Computed values

Ge1 O4 Si1 [P2], -1.5% uniaxial strain along [001]
functional: LDA
remark: doubtful
directionally averaged hole effective mass (harmonic mean): 4.557 m₀

B1 Ga1 N1 P1 [P3m1]
functional: PBE0
calculated energy gap: 2.2 eV